compound & space group & functional & field gradient Vzz (Ge) [×10²¹ V/m²] & field gradient's asymmetry (Ge) & quadrupole coupling size (Ge) [MHz] & highest NQR line (Ge) [MHz] \\
\hline
Tb$_{4}$Ir$_{7}$Ge$_{6}$ & Im$\bar{3}$m, No. 229 & r2SCAN meta-GGA & 1.51 & 0.00 & 7.16 & 1.19 \\